DFT results

hydroxylated α-Al2O3(0001) surface with 15.3 bridging OH groups per nm², band of the bend of OH bonded to two Al and Hf (the lower in wavenumber of 2 such; one mode per cell) at the reacting site after the step O-H* + HfI4 → O-HfI3* + HI, 1.4 nm² supercell
functional: r2SCAN+rVV10
remark: not checked against measurements; the product may have lower forms
infrared band strength per cell for out-of-plane polarisation: 71 km/mol